Crystal & Symmetry & System & Method & Specific surface energy [J/m2] \\
\hline
monoclinic Mn5Sc3Ti4O16(110) slab & Pm & - & r²SCAN & 1.17 \\
Ta4PtZn2 & Cmmm & (130) surface & r²SCAN & 2.51 \\
triclinic Ge34Sb5(001) slab & P-1 & - & r²SCAN+rVV10 & 0.46 \\
tetragonal Sc5Pd4Pt5ZnSn4(130) slab & I-4 & - & LDA & 1.54 \\